## single oxygen vacancy with 2 extra Cl near the amorphous SiO2/amorphous InGaZnO4 heterointerface (model 2), 1.2 angstroms inside the InGaZnO4 (amorphous) from interface 1
HSE06 results
remark: one site in one model; includes a wider rearrangement of the stack; not checked against measurements
binding energy (positive if bound) relative to 2 free Cl atoms (charge +1 before and after): 4.02 eV
binding energy (positive if bound) relative to 2 free Cl atoms (charge 0 before and after): 5.51 eV